the NbOI2-type phase of monolayer NbOI2 (εxx = εyy = +4%, uniform P → −P switching in a fixed cell) was studied in PBEsol (remark: not checked against measurements), where its switching barrier equals 105.78 meV per 8-atom cell.